DFT results

compound & system & theory & remark & position of the +1/0 charge transition level relative to the valence-band maximum of 4H-SiC [eV] \\
\hline
interstitially incorporated H close to where the SiO$_2$ film meets the 4H-SiC(11$\bar{2}$0) substrate & distance to interface 1 = 4.3 Å, in a-SiO$_2$, CN(O) = 1 at q = +1, CN(Si) = 1 at q = -1 & r²SCAN & one site in one model; a metastable level in HSE06; its rebonding leaves an atom further out short of a bond; the H stays a proton, with its electrons on the stack's own atoms; not converged with the cell's size; the same calculation in HSE06 missed its lab check & 2.17 \\